DFT results

* Ga4Al4AsSb7 in No. 1, neutral Al-site vacancy (site 3 of 4), 32-atom host supercell, chemical potentials taken from the elemental phases: PET-OMat-S+D3(BJ) (machine-learned potential) energy of formation 1.97 eV
* CoNi2Cu3Al6 in No. 65, neutral antisite Ni on the Cu sublattice (next to 8 Al, 3 Cu and 3 Ni), 24-atom host supercell, chemical potentials taken from the elemental phases: LDA (remark: doubtful: it includes the strain energy of another functional's geometry) energy of formation -0.87 eV
* Sc6Ru5Co in Immm, neutral Sc vacancy (next to 2 Co and 6 Ru), 24-atom cell, from the pure elements: AM05 (remark: doubtful: it includes the strain energy of another functional's geometry) energy of formation 5.23 eV
* W3GeSi5 in No. 42, neutral antisite Ge on the W sublattice (next to 3 Ge and 7 Si), 27-atom host supercell, chemical potentials taken from the elemental phases: vdW-DF2 (remark: doubtful: it includes the strain energy of another functional's geometry) energy of formation 5.04 eV
* PtPd3Ni4Si8 in No. 6, neutral Si-site vacancy (site 5 of 6), 32-atom host supercell, chemical potentials taken from the elemental phases: r2SCAN+SOC (remark: doubtful: it includes the strain energy of another functional's geometry) energy of formation 1.13 eV
* ScZrPSe in R3m, neutral Se interstitial, 52-atom cell, from the pure elements: HSE06 (remark: doubtful: it includes the strain energy of another functional's geometry) energy of formation 2.71 eV
* SrTcO3 in Imma, neutral O vacancy (6-fold site), 30-atom cell, from the pure elements: MACE-MPA-0 (machine-learned potential) energy of formation 4.55 eV
* Cu2BiInSe4 in No. 121, neutral antisite Cu on the In sublattice, 32-atom host supercell, chemical potentials taken from the elemental phases: r2SCAN energy of formation 1.49 eV
* PtPd9Au2 in P4/mmm, neutral Au vacancy, 24-atom cell, from the pure elements: PET-OMat-S (machine-learned potential) energy of formation 1.49 eV
* HfTi4C5 in R-3m, neutral C vacancy (site 1 of 3), 40-atom cell, from the pure elements: PET-OMat-S (machine-learned potential) energy of formation 0.88 eV
* Ga4Al2As5Sb in No. 1, neutral As-site vacancy (site 1 of 5), 24-atom host supercell, chemical potentials taken from the elemental phases: MACE-MPA-0 (machine-learned potential) energy of formation 2.60 eV
* Ti3GeO8 in No. 3, neutral Ti-site vacancy (site 1 of 3), 24-atom host supercell, chemical potentials taken from the elemental phases: PBEsol energy of formation 15.34 eV
* Sc7Ge2Te2 in No. 44, neutral Te-site vacancy (7-fold site), 33-atom host supercell, chemical potentials taken from the elemental phases: PBEsol energy of formation 3.71 eV
* RhPd3Te6 in No. 146, neutral Te-site vacancy (site 1 of 2), 30-atom host supercell, chemical potentials taken from the elemental phases: r2SCAN (remark: doubtful: it includes the strain energy of another functional's geometry) energy of formation 1.02 eV
* Ta3Ru in Pm-3n, neutral N interstitial, 32-atom cell, Ta-rich: PBEsol energy of formation 0.00 eV
* Ga6AlP5As2 in No. 8, neutral As-site vacancy (site 2 of 2), 42-atom host supercell, chemical potentials taken from the elemental phases: r2SCAN+D3(BJ)-ATM energy of formation 3.83 eV
* In2Al2N3P in Pm, neutral P interstitial, 32-atom cell, from the pure elements: SCAN+rVV10 (remark: doubtful: it includes the strain energy of another functional's geometry) energy of formation 2.68 eV
* BaZnOS in Pca21, neutral S interstitial, 32-atom cell, from the pure elements: r2SCAN+D4 (remark: doubtful: it includes the strain energy of another functional's geometry) energy of formation 0.44 eV
* CdZn6Te7 in R3m, neutral Te vacancy (site 3 of 7), 42-atom cell, from the pure elements: LDA (remark: doubtful: it includes the strain energy of another functional's geometry) energy of formation 3.71 eV
* Ga2Al4P3As3 in Pm, neutral Al vacancy (site 2 of 4), 24-atom cell, from the pure elements: r2SCAN energy of formation 4.52 eV
* Mg2Sc2Au3Zn in No. 115, neutral antisite Au on the Zn sublattice, 32-atom host supercell, chemical potentials taken from the elemental phases: r2SCAN+SOC (remark: doubtful: it includes the strain energy of another functional's geometry) energy of formation -0.90 eV
* Au3In2Sb in C2/m, neutral Sb-on-Au antisite (site 2 of 2), 36-atom cell, from the pure elements: PBEsol (remark: doubtful) energy of formation 0.94 eV
* Nb4AsP3 in Pc, neutral P-on-As antisite, 32-atom cell, from the pure elements: PET-OMAD-S (machine-learned potential) energy of formation -0.78 eV
* AgNiPtO4 in No. 74, neutral Ni-site vacancy, 28-atom host supercell, chemical potentials taken from the elemental phases: PBEsol energy of formation 2.90 eV